Computed values

According to DFT-r2SCAN, a neutral silicon vacancy defect (VSi) (site 5 of 5) in monoclinic Ge6Si5C3 in #8 (28-atom simulation cell, with respect to the elemental phases) has a ΔE_f of 1.96 eV.